DFT results

rev-vdW-DF2//r2SCAN+rVV10 gives the reaction HfCpCl3 → C5H4Cl3Hf* + H* (by C-H scission; HfCpCl3 = trichloro(cyclopentadienyl)hafnium) on bare Pt(111) surface (1.07 nm² surface unit cell) (remark: r2SCAN+rVV10 missed its lab check on barriers; its electronic state is in doubt) a surface reaction barrier starting from the adsorbed state of 0.70 eV and a TS energy relative to separated reactants of -0.78 eV.
transition-state theory on ωB97M(2)//ωB97M-V gives the gas-phase reaction Ti(NMe2)3(OtBu) → Ti(NMe2)3(OH) + Me2C=CH2 (remark: not checked against measurements) a log10 of the high-pressure-limit rate constant in s⁻¹ at 200 °C of -14.0, a log10 of the high-pressure-limit rate constant in s⁻¹ at 300 °C of -9.1 and a log10 of the high-pressure-limit rate constant in s⁻¹ at 400 °C of -5.7.
a collision-limit estimate on r2SCAN-D4//PBE0-D3(BJ) predicts that the gas-phase reaction ZrCl4(PH3) → ZrCl4 + PH3 (remark: not checked against measurements) has a log10 of an upper bound on the high-pressure rate constant in s⁻¹ at 200 °C of 12.6.
RPBE//rev-vdW-DF2 predicts that CH2CCHCH adsorbed on Ir(111) (remark: the same calculation in rev-vdW-DF2 missed its lab check) has a formation energy relative to CH4(g) and H2(g) of 4.65 eV.